Calculated properties

Compound & Symmetry & Case & Theory & Remark & Electronic DOS in a window of about ±0.4 eV centered on the Fermi energy [states/eV per atom] \\
\hline
La2PoTe & P4/mmm & - & DFT-LDA & - & 0.791 \\
Nb$_{8}$V & #139 & - & r²SCAN & - & 1.384 \\
NbMo2Se4Te2 & - & sheet & DFT-LDA & doubtful: the cell's symmetry or starting geometry may have kept it from a lower structure & 0.502 \\
Ba$_{3}$InO & #166 & $\mathrm{Zn_{In}}$ center, substitution level 1/7 & GGA-PBEsol & doubtful: the average over energy may be far from the value at the Fermi level itself, and can even change the other way & 0.783 \\